When Ba2CuTi2F14 (No. 15) is calculated with r²SCAN+U, the net magnetic moment μ is 0.05 Bohr magnetons per atom.

When LiNiCr4Se8 (No. 216) is calculated with r2SCAN, the net magnetic moment μ is 0.66 Bohr magnetons per atom.

When Ba4SrU3O12 (No. 5) is calculated with r²SCAN+U, the net magnetic moment μ is 0.20 Bohr magnetons per atom.

We ran r2SCAN on europium disilicide (No. 191) and found that its net magnetic moment μ is 0.00 Bohr magnetons per atom.